DFT results

r2SCAN meta-GGA predicts that BaCoF6 [R-3m] has a net magnetization of 0.62 μ_B/atom.

PBE0-1/3 predicts that NiZrF6 [Fm-3m] has a net magnetization of 0.25 μ_B/atom.

MS-B86bl gives V3Mn2Co [P4/mmm] a net magnetization of 0.30 μ_B/atom.

DFT (PBEsol) predicts that CoNiIn2 [P4/mmm] has a net magnetization of 0.19 μ_B/atom.

HSE06 hybrid DFT predicts that FeC2N2S2 [C2/m] (+1.5% uniaxial strain along [100]) (remark: not the ground state) has a net magnetization of 0.57 μ_B/atom.

HSE06+D3(BJ) predicts that CuC4N2H4Cl2 [C2/m] (at 3 GPa) has a net magnetization of 0.08 μ_B/atom.

HSE06 hybrid DFT predicts that BiCrO3 [R3c] has a net magnetization of 0.00 μ_B/atom. When BiCrO3 (C2/c) is measured, the saturation moment per atom is 0.01 μB (in a saturating field, approximate weak net moment of antiferromagnet, below 120 K).

HSE12s predicts that Co6ZnGaSn4 [P6/mmm] has a net magnetization of 0.98 μ_B/atom.

DFT-LDA gives NbVAu8 [Cmmm] a net magnetization of 0.00 μ_B/atom.

DFT (PBEsol) gives CoPt5 [P-62m] a net magnetization of 0.67 μ_B/atom.

AM05 gives Ba3CaFeRuO9 [P3m1] a net magnetization of 0.35 μ_B/atom.

r2SCAN meta-GGA predicts that ordered Mn2RuAl0.5Ga2.5 [I4mm] (remark: not the ground state) has a net magnetization of 1.17 μ_B/atom.

DFT-LDA predicts that Ni9CuAg2 [C2/m] has a net magnetization of 0.42 μ_B/atom.

DFT (PBEsol) gives Rb2MoOBr5 [I4mm] (on the lattice of Cs2MoOBr5) a net magnetization of 0.11 μ_B/atom.

optB88-vdW gives γ-dinickel orthosilicate (-0.8% biaxial strain in the (110) plane) a net magnetization of 0.57 μ_B/atom.

AM05+U gives BaNi4O8 [R-3m] a net magnetization of 0.15 μ_B/atom.

DFT-LDA gives VSe2 (vanadium(IV) selenide) [R3m] (at 2 GPa) a net magnetization of 0.13 μ_B/atom.

PBEsol+SOC predicts that ilmenite-type MnNiO3 [R-3] has a net magnetization of 0.20 μ_B/atom. Experiment gives MnNiO3 (R-3) a saturation moment per atom of 0.152 μB (0 K).

r2SCAN meta-GGA predicts that Mn2SnNi9 [P-3m1] has a net magnetization of 0.99 μ_B/atom.

DFT-LDA predicts that Sr3FeCu2O6 [C2/m] has a net magnetization of 0.28 μ_B/atom.

DFT-LDA gives Co2Ge (dicobalt germanide) [Fm-3m] (remark: doubtful) a net magnetization of 0.30 μ_B/atom.

r²SCAN-L predicts that NbWTiO9 [P3m1] has a net magnetization of 0.25 μ_B/atom.

TASK gives CuC2N2O2 [P-1] (remark: not the ground state) a net magnetization of 0.14 μ_B/atom.

LDA (VWN) predicts that Mn3Rh [Pm-3m] (+2.25% biaxial strain in the (001) plane) has a net magnetization of 0.00 μ_B/atom.

HSE06 hybrid DFT predicts that ZrTi2CuCd2 [I4/mmm] has a net magnetization of 0.58 μ_B/atom.

DFT (PBEsol) gives paramontroseite vanadium(IV) oxide [Pnma] (+2.4% biaxial strain in the (010) plane, other dimensions held) a net magnetization of 0.33 μ_B/atom.

DD-r²SCANH predicts that GdCuO2 [P6_3/mmc] (-2% biaxial strain in the (0001) plane) has a net magnetization of 1.75 μ_B/atom.

DFT (PBEsol) predicts that Co3Ag2Cu3 [P3m1] has a net magnetization of 0.62 μ_B/atom.

r2SCAN meta-GGA predicts that CsLiMnTe2 [I-4m2] (-0.8% biaxial strain in the (001) plane) (remark: not the ground state) has a net magnetization of 1.00 μ_B/atom.

MS2 predicts that MnSeTe [P3m1] has a net magnetization of 1.02 μ_B/atom.

OFR2 predicts that Ba3FeBi2O9 [P-3m1] (at 3 GPa) has a net magnetization of 0.28 μ_B/atom.

DFT (PBEsol) predicts that Mn3Pt [P4mm] (remark: not the ground state) has a net magnetization of 0.00 μ_B/atom.